Computed values

Task: estimate the HISS result for VIr₅ (100) (space group Cmmm) (7.6 Å film).
Answer: DOS within ~0.2 eV of EF 0.642 states/eV per atom

Q: What does N12 give for an atomically thin sheet of SnSiTe₃ (space group P-31m) (1 layer)?
A: The DOS within ~0.2 eV of EF is 0.449 states/eV per atom.

Task: estimate the DFT (PBEsol) result for Co₃Al (space group P-6m2).
Answer: DOS within ~0.2 eV of EF 0.758 states/eV per atom, average vF 3.077 10⁵ m/s, spin polarization near EF -30.33 % and highest spin magnetic moment among all atomic sites 1.616 μB

Q: What does DFT-LDA give for NpRu₂Si₂ (100) (space group I4/mmm) (8.2 Å film)?
A: The DOS within ~0.2 eV of EF is 2.282 states/eV per atom and the spin polarization near EF is 73.17 %.

Q: What does r2SCAN meta-GGA give for the (100) surface of ZrInAl2 (space group I-4m2) (6.0 Å film) (remark: doubtful)?
A: The DOS within ~0.2 eV of EF is 0.686 states/eV per atom.

Task: estimate the GAM result for Sc₄AsSe₄ (space group I4/m).
Answer: DOS within ~0.2 eV of EF 0.369 states/eV per atom

Task: estimate the WC result for TaNb₄Mn₅ (space group P4/mmm).
Answer: DOS within ~0.2 eV of EF 0.328 states/eV per atom

Q: What does HSEsol give for the (11-20) surface of AuCu2Sn3 (space group R-3) (10.9 Å film)?
A: The DOS within ~0.2 eV of EF is 0.324 states/eV per atom.

Task: estimate the DFT (PBEsol) result for MgIr4 (space group I4/m).
Answer: DOS within ~0.2 eV of EF 0.659 states/eV per atom, Hill shear modulus 158.4 GPa, Young's modulus (Voigt–Reuss–Hill average) 398.8 GPa, elastic stiffness coefficient c11 436.1 GPa, elastic stiffness coefficient c12 179.3 GPa and elastic stiffness coefficient c13 199.7 GPa

Q: What does HSE06 hybrid DFT give for the (100) surface of RuRh8 (space group I4/mmm) (4.0 Å film)?
A: The DOS within ~0.2 eV of EF is 0.682 states/eV per atom.

Q: What does TM give for the (100) surface of Hf2TiN3 (space group P21/m) (5.4 Å film)?
A: The DOS within ~0.2 eV of EF is 0.416 states/eV per atom.

Task: estimate the vdW-DF3-opt2 result for the (010) surface of La2NiAu2 (space group C2/m) (8.0 Å film).
Answer: DOS within ~0.2 eV of EF 0.699 states/eV per atom

Q: What does DFT (PBEsol) give for a (001)-oriented film of Mg₄Y₃Cu₂ (about 8 Å thick (on the ordered crystal's own axes), with La for the outermost Y) (remark: doubtful)?
A: The DOS within ~0.2 eV of EF is 0.754 states/eV per atom.

Task: estimate the rev-vdW-DF2 result for a (001)-oriented film of Ba₃Ag₂Sn₂ (about 8 Å thick (on the ordered crystal's own axes), with In for the outermost Sn).
Answer: DOS within ~0.2 eV of EF 1.160 states/eV per atom

Task: estimate the rVV10 result for an atomically thin sheet of VTeSe₄ (space group C2/m) (2 layers).
Answer: DOS within ~0.2 eV of EF 0.358 states/eV per atom, spin polarization near EF 74.88 % and highest spin magnetic moment among all atomic sites 1.304 μB

Q: What does r2SCAN meta-GGA give for AuIn₃ (100) (space group Pmmn) (10.4 Å film)?
A: The DOS within ~0.2 eV of EF is 0.427 states/eV per atom.

Q: What does r2SCAN meta-GGA give for Ag₂In₃Bi (110) (space group Fmm2) (9.9 Å film)?
A: The DOS within ~0.2 eV of EF is 0.335 states/eV per atom.

Task: estimate the HSE06 hybrid DFT result for MgNi₆In₅ (100) (space group C2/m) (13.1 Å film).
Answer: DOS within ~0.2 eV of EF 0.411 states/eV per atom

Task: estimate the HSE06 hybrid DFT result for CaMgLa2 (space group P4/mmm).
Answer: DOS within ~0.2 eV of EF 0.659 states/eV per atom and average vF 3.064 10⁵ m/s

Q: What does DFT (PBEsol) give for the (110) surface of Y4AuAl3 (space group P4/mmm) (5.0 Å film) (remark: doubtful)?
A: The DOS within ~0.2 eV of EF is 0.848 states/eV per atom.

Task: estimate the r2SCAN+rVV10 result for PtNi₃ (space group I4/mmm).
Answer: DOS within ~0.2 eV of EF 1.177 states/eV per atom, spin polarization near EF -79.36 % and highest spin magnetic moment among all atomic sites 0.868 μB

Q: What does PBEsol+D3(BJ) give for Cu₂PS₄ (100) (space group I-42m) (13.3 Å film)?
A: The DOS within ~0.2 eV of EF is 0.857 states/eV per atom.

Q: What does DFT (PBEsol) give for ZrTi₄ (space group I4/m)?
A: The DOS within ~0.2 eV of EF is 1.455 states/eV per atom, the Hill shear modulus is 36.98 GPa, the Young's modulus (Voigt–Reuss–Hill average) is 99.67 GPa, the elastic stiffness coefficient c11 is 151.2 GPa, the elastic stiffness coefficient c12 is 78.15 GPa and the elastic stiffness coefficient c13 is 97.25 GPa.

Q: What does DFT (PBEsol) give for VO₂ (010) (space group P-1) (15.0 Å film)?
A: The DOS within ~0.2 eV of EF is 0.418 states/eV per atom, the spin polarization near EF is 94.82 % and the highest spin magnetic moment among all atomic sites is 1.283 μB.

Q: What does DFT-LDA give for CeCu₂Si₂ (100) (space group I4/mmm) (4.0 Å film)?
A: The DOS within ~0.2 eV of EF is 3.484 states/eV per atom.

Q: What does r2SCAN meta-GGA give for a (100)-oriented film of Pt₂Pd₃Zn₂ (about 13 Å thick (on the ordered crystal's own axes))?
A: The DOS within ~0.2 eV of EF is 0.739 states/eV per atom.

Q: What does rMS-RPBEl give for Ti₃Ir (space group Fm-3m)?
A: The DOS within ~0.2 eV of EF is 1.519 states/eV per atom and the average vF is 3.091 10⁵ m/s.

Task: estimate the r2SCAN meta-GGA result for Ca₂LaY (space group P4mm).
Answer: DOS within ~0.2 eV of EF 1.393 states/eV per atom and average vF 1.752 10⁵ m/s

Q: What does DFT (PBEsol) give for Ni₂Ga₂Al (11-20) (space group P-3m1) (6.0 Å film)?
A: The DOS within ~0.2 eV of EF is 0.489 states/eV per atom.

Q: What does HSEsol give for HfPTe (space group Immm)?
A: The DOS within ~0.2 eV of EF is 0.068 states/eV per atom.

Q: What does HSEsol give for Tm₂Au₂In (space group P4/mbm)?
A: The DOS within ~0.2 eV of EF is 0.524 states/eV per atom, the spin polarization near EF is -6.39 % and the highest spin magnetic moment among all atomic sites is 2.007 μB.

Task: estimate the DFT (PBEsol) result for the (100) surface of ScFeC2 (space group P4/nmm) (5.0 Å film).
Answer: DOS within ~0.2 eV of EF 0.638 states/eV per atom, spin polarization near EF -39.78 % and highest spin magnetic moment among all atomic sites 2.009 μB